Be$_{4}$CsAs$_{3}$ (space group P4/mmm); DFT (PBEsol); E$_{f}$ -0.3 eV per atom